| Formula | Space group | System | Functional | Remark | Result |
|---|---|---|---|---|---|
| ZrNb3 | #65 | biaxially strained by +1.2% in the (001) plane | DFT-PBE | - | density of states within about 0.2 eV of the Fermi level 1.586 states/eV per atom; mean Fermi velocity 3.553 10⁵ m/s |
| graphite (C) | #194 | biaxially strained by +0.5% in the (0001) plane | optB88-vdW | - | lowest optical phonon at the zone centre (negative if imaginary) 51.97 cm⁻¹ |
| ordered Si0.5Ge0.5 | #156 | - | GFN1-xTB (tight binding) | - | shear modulus (Hill average) 37.67 GPa; Young's modulus (Hill average) 96.96 GPa; elastic constant C11 130.3 GPa; elastic constant C12 53.16 GPa; elastic constant C13 42.49 GPa; elastic constant C33 145.9 GPa |
| TaVO5 | #107 | external pressure of 4 GPa | DFT-PBEsol | - | change in volume -2.650 % |
| Cd2AsI | P3m1 | +1.5% shear strain between [0001] and [1-100] | PBE+D3(BJ) | - | theoretical band gap 0.00 eV |
| ordered Cd0.5Hg0.5Se | #156 | under uniaxial strain of +1.5% in the [1-100] direction | Stillinger-Weber (force field) | without LO-TO splitting | top optical phonon 248 cm-1 |
| CuIn4 | I4/mmm | - | PET-OMat-S (machine-learned potential) | doubtful: it relaxed to a cell whose proportions differ from the given one's by over 8% | energy of formation 0.05 eV/atom |
| ordered Sn0.5Si0.5O2 | #88 | - | PET-OMAD-S+D3(BJ) (machine-learned potential) | - | volume 9.6 Å³/atom |
| α-SnO | #129 | (001) plane strained biaxially by +3.6%, remaining dimensions unchanged | PBE+D3(BJ) | - | mean distance to the nearest neighbour 2.279 Å; shortest distance from O to its first shell of neighbours 2.279 Å; longest distance from O to its first shell of neighbours 2.279 Å |
| Fe2CoPt3Ni2 | #25 | - | MACE-MPA-0 (machine-learned potential) | - | bulk modulus 216 GPa |
| KFeCr2O8 | #12 | biaxially strained by +2% in the (001) plane | DFT-PBE | - | net moment 0.42 μB/atom |
| Sc5AlN6 | #12 | - | RPBE | - | theoretical smallest direct gap 0.711 eV |